Simulation summary

Calculations on B in an interstitial position (B_i) in intermetallic CaPd6Ag [No. 123] with BEEF-vdW yield a binding energy of one added B atom of 1.68 eV, a volume that one added B atom takes up of 7.5 Å³ and a change of the cell's net moment with one B atom added of 0.00 μB.

Calculations on B in an interstitial position (B_i) in intermetallic CaYPd6 [No. 225] with r2SCAN yield a binding energy of one added B atom of 2.12 eV, a volume that one added B atom takes up of 5.4 Å³ and a change of the cell's net moment with one B atom added of 0.00 μB.

With r2SCAN, we obtain for B in an interstitial position (B_i) in intermetallic Pt5Cd3 [No. 65] a binding energy of one added B atom of 1.28 eV, a volume that one added B atom takes up of 10.2 Å³ and a change of the cell's net moment with one B atom added of 0.00 μB.

Calculations on B in an interstitial position (B_i) in intermetallic Ca5Pd24Ag3 [No. 35] with r2SCAN (remark: sensitive to the k-mesh) yield a binding energy of one added B atom of 2.02 eV.

With r2SCAN, we obtain for interstitial B in CaY11Rh6Pt30 [P-3m1] a binding energy of one added B atom of 3.15 eV, a volume that one added B atom takes up of 5.7 Å³ and a change of the cell's net moment with one B atom added of -1.72 μB.

With r2SCAN, we obtain for B in an interstitial position (B_i) in Ca4La6IrPd39Al10 [No. 47] a binding energy of one added B atom of 3.22 eV and a volume that one added B atom takes up of 6.1 Å³.

Calculations on B in an interstitial position (B_i) in intermetallic VNi5Zn2 [No. 139] with r2SCAN (remark: in a cell of 16 atoms) yield a binding energy of one added B atom of -0.45 eV and a volume that one added B atom takes up of 9.3 Å³.

With r2SCAN, we obtain for interstitial B in Pd7Au [Fm-3m] (remark: in a cell of 16 atoms) a binding energy of one added B atom of 1.26 eV and a volume that one added B atom takes up of 8.2 Å³.

Calculations on interstitial B in MgPt5Zn2 [I4/mmm] with r2SCAN yield a binding energy of one added B atom of 0.14 eV, a volume that one added B atom takes up of 12.3 Å³ and a change of the cell's net moment with one B atom added of 0.00 μB.

With r2SCAN, we obtain for B in an interstitial position (B_i) in intermetallic La4Rh3Pt9 [No. 221] a binding energy of one added B atom of 3.30 eV, a volume that one added B atom takes up of 3.2 Å³ and a change of the cell's net moment with one B atom added of -5.87 μB.